| crystal | case | functional | surface energy [J/m2] |
|---|---|---|---|
| monoclinic indium tantalate | (001)-oriented surface, 7.8-Å-thick slab | PBEsol | 1.48 |